Calculated properties

orthorhombic ordered Hg₀.₇₅Zn₀.₂₅S (No. 38), Imm2 order
functional: r²SCAN
energy difference ΔE with respect to the P4̄3m ordered configuration: 12.60 meV/atom

cubic B₃N₄Sc (No. 215), P-42m order
functional: OFR2
remark: doubtful: a label or description may not fit the structure that was computed
energy difference ΔE with respect to the P4̄3m ordered configuration: 0.000 meV/atom